DFT results

Q: What does r²SCAN give for a Ga atom (bonded to 4 O; to 5 O without the defect; 2.27 Å from the defect) at an O vacancy holding one H (charge +1; as H on metal; the missing O was bonded to 3 In and 1 Ga; nearest metals In at 2.2 Å, Ga at 2.3 Å, In at 2.3 Å, In at 2.7 Å and Ga at 3.6 Å) in amorphous InGaZnO4 (a-InGaZnO4) (remark: such values missed their lab check; a learned potential made the glass)?
A: The ⁷¹Ga quadrupolar coupling constant C_Q is 3.7 MHz and the quadrupole asymmetry parameter η is 0.85.

Q: What does PBEsol on HSE06 geometries give for a Si_N center in beta-Si3N4 (charge 0, spin 1/2, on the N site with 3 Si at a mean 1.73 Å, about C3h symmetry, nucleus: N with 3 Si at 1.73 Å, 5.78 Å from the atom with the most spin, mean of 2 alike) (remark: this charge is never the stable one)?
A: The isotropic hyperfine parameter A_iso of ¹⁴N is 0.55 MHz, the axial part b of the ¹⁴N hyperfine interaction (A∥ = a_iso + 2b) is 0.27 MHz, the ¹⁴N NQCC is -2.13 MHz and the spin-up minus spin-down electron count in the atom's Voronoi cell is 0.005 electrons.

Q: What does harmonic transition-state theory on rev-vdW-DF2 give for the elementary step N₂H₄* → 2NH₂* on the Mo(110) surface (remark: this method missed its lab check on barriers)?
A: The decadic logarithm of the forward rate coefficient in s⁻¹ at 200 °C is 11.2, the decadic logarithm of the forward rate coefficient in s⁻¹ at 300 °C is 11.6, the decadic logarithm of the forward rate coefficient in s⁻¹ at 400 °C is 11.9, the log10 of the site-normalized backward rate constant in s⁻¹ at unit coverages, 300 °C is -12.5 and the log10 γ at 300 °C, γ = reaction probability per gas-surface collision is 0.0.

Task: estimate the RPBE//r2SCAN+rVV10 result for the reaction Ni(PF3)2* + 2 Cl* → Ni vacancy + NiCl2(PF3)2(g) at a top Ni atom (originally bonded to 5 Cl) on (10-14)-oriented NiCl2 surface (cell area 1.44 nm²) (remark: not checked against measurements; another spin state is close in energy).
Answer: energy change on desorption of the etch product -0.58 eV

Task: estimate the r2SCAN+rVV10 result for the Zr_Mo-V_S defect pair in a free-standing 2H-MoS2 monolayer (remark: a lower bound, as the guest's own compounds aren't counted; not checked against measurements).
Answer: neutral defect formation energy under Mo-rich conditions, with μ_Zr referenced to hcp Zr 0.82 eV and neutral defect formation energy under S-rich conditions, with μ_Zr referenced to hcp Zr -0.56 eV

Q: What does harmonic transition-state theory on optB88-vdW//rev-vdW-DF2 give for the formation of Al(N(CH3)2)* and H* from AlH(N(CH3)2)* on the (110) face of tungsten (remark: the same calculation in rev-vdW-DF2 missed its lab check on barriers)?
A: The decadic logarithm of the forward rate coefficient in s⁻¹ at 200 °C is 12.1, the decadic logarithm of the forward rate coefficient in s⁻¹ at 300 °C is 12.3, the decadic logarithm of the forward rate coefficient in s⁻¹ at 400 °C is 12.5 and the log10 of the site-normalized backward rate constant in s⁻¹ at unit coverages, 300 °C is 10.4.

Task: estimate the r²SCAN result for the Σ7 (321) twin boundary in B20 CoSi (remark: not checked against measurements).
Answer: grain boundary energy 1.425 J/m² and excess volume divided by interface area, δV 0.27 Å

Q: What does HSE06-D3(BJ)//r2SCAN+rVV10 give for a full inhibitor layer of butanethiol (bound by BuSH + OH* → C4H9S* + H2O) on wurtzite CoO(0001) with 5.7 bridging OH per nm² (a model of native cobalt oxide) (1.40 nm² surface unit cell, packing density 5.7 molecules/nm²) (remark: r2SCAN+rVV10 missed its lab check on layers' densities and losses)?
A: The layer-averaged reaction energy per molecule is -0.93 eV and the reaction energy for refilling the vacancy left by the most weakly bound molecule is -0.95 eV.

Task: estimate the CCSD(T)//ωB97X-D3(BJ) result for the gas-phase dissociative ionization e⁻ + HfCl2(OEt) → HfCl2⁺ + OEt + 2 e⁻ (remark: not checked against measurements; a structure keeps a stray imaginary mode).
Answer: thermodynamic energy threshold E_thr at 0 K 12.90 eV

Task: estimate the r²SCAN result for SiO2 (P3121) (trigonal α-quartz lattice, (0001)[-12-10] shear loading, other strains unconstrained) (remark: the indices depend on the axes' setting, which may be turned 180° about c from the usual one; past the first instability in r2SCAN; on a coarse k-mesh that may miss the band edges).
Answer: energy gap E_g at the strain of maximum r2SCAN stress 6.21 eV

Task: estimate the rev-vdW-DF2 result for Al(C2H5)2(CH3) adsorbed on Al-terminated Al3Ti(110) (remark: some starts fell apart, so it may be short-lived).
Answer: nearest-neighbor distance from adsorbate Al to surface Al 2.62 Å, shortest interfacial Al–Ti bond, adsorbate Al to surface Ti 2.81 Å, shortest interfacial C–Al bond, adsorbate C to surface Al 2.15 Å, maximum Al–C bond distance in the adsorbate 2.41 Å and C–C bond distance in the adsorbate 1.53 Å

Q: What does PBE0-D3(BJ)//ωB97X-D3(BJ) give for the gas-phase dissociative ionization e⁻ + RuF(CO)4 → Ru(CO)4⁺ + F + 2 e⁻ (remark: not checked against measurements)?
A: The thermodynamic energy threshold E_thr at 0 K is 10.87 eV.

Task: estimate the ωB97M-V//ωB97X-D3(BJ) result for the dissociation of gaseous ZrF2(OH)2⁻ into ZrF2(OH)⁻ and OH (remark: not checked against measurements; the ion is at best metastable; a dipole-bound anion wouldn't show in this basis).
Answer: E_diss at 0 K 4.63 eV

Q: What does PBEsol give for cleavage through a sheet of Ge on Co sites in the (0001) plane of Co (P63/mmc) (4.78 Ge per nm² or 1 per 4 primitive cells of the plane, neutral cell, cut between atomic planes 1.98 Å apart)?
A: The maximum local magnetic moment at a rigid opening of 2.2 Å is 1.76 μB and the largest magnetic moment on any atom after complete rigid separation is 1.76 μB.

Q: What does r2SCAN ΔSCF on r2SCAN+rVV10 geometries give for a Cl atom (bonded to Si, and to Ru of the surface; one of 3 alike) of intact adsorbed SiCl4 on clean Ru(0001) surface (adsorption density 0.99 nm⁻²) (remark: not checked against measurements; at best metastable, as a reacted form is lower)?
A: The Cl 2p3/2 XPS chemical shift referenced to Cl bonded to Si in the free SiCl4 molecule after addition of the adsorbate-free surface's work function is -0.93 eV, the Cl 2p3/2 initial-state shift vs. Si-bound Cl in SiCl4(g), adsorbate-free surface work function added is 1.81 eV and the final-state term of ΔBE(Cl 2p3/2) vs. Cl bonded to Si in gas-phase SiCl4, after adding the work function Φ of the adsorbate-free surface is -2.74 eV.

Task: estimate the r2SCAN molecular dynamics result for the recoil ejection of Cl from the surface of hydroxylated monoclinic HfO2(-111), with 2.3 terminal OH and 2.3 bridging OH per nm², then modified (OH replaced by Cl: 0.8 per nm²) (kick along the outward normal to the Cl atom, which has 3 Cl-Hf bonds to the surface and is outermost, 1.31 nm² cell at 0 K) (remark: not checked against measurements).
Answer: estimated outward translational energy of the desorbed Cl atom after a recoil of 6.601 eV 0.49 eV and estimated outward translational energy of the desorbed Cl atom after a recoil of 8.008 eV 1.86 eV